First-principles data

- S5Sc5Si in C2/m, No. 12, neutral S(Si) center, relative to the pure elements, supercell of 44 atoms: HSE06 (remark: doubtful: it includes the strain energy of another functional's geometry) formation energy -2.43 eV
- Ga6AlP3As4 in Imm2, neutral As-on-P antisite (site 3 of 3), 28-atom cell, from the pure elements: LDA (remark: doubtful: it includes the strain energy of another functional's geometry) formation energy 0.13 eV
- Ca2HfIr3 intermetallic in P63/mmc, No. 194, neutral V(Ca) center, relative to the pure elements, supercell of 36 atoms: r2SCAN formation energy 2.05 eV
- CsFe2S3 (cesium iron sulfide) in C2/m, No. 12, neutral V(S) center (6-fold site), relative to the pure elements, supercell of 24 atoms: PET-OMat-S+D3(BJ) (machine-learned potential) formation energy 2.74 eV
- Mg2RhAu intermetallic in Fm-3m, No. 225, neutral Rh(Au) center, relative to the pure elements, supercell of 32 atoms: MACE-MPA-0 (machine-learned potential) formation energy 0.04 eV
- LiBrF4 in I-4, neutral Br interstitial, 48-atom cell, from the pure elements: LDA (remark: doubtful: it includes the strain energy of another functional's geometry) formation energy 1.18 eV
- Hf4CuGaC2 (hafnium copper gallium carbide) in P-6m2, No. 187, neutral Ga(Hf) center (site 2 of 2), relative to the pure elements, supercell of 32 atoms: r2SCAN formation energy 2.14 eV
- ordered Sn0.375Ge0.25Si0.375 in Pmm2, No. 25, neutral Sn(Ge) center (site 1 of 2), relative to the pure elements, supercell of 32 atoms: SevenNet-l3i5 (machine-learned potential) formation energy 0.13 eV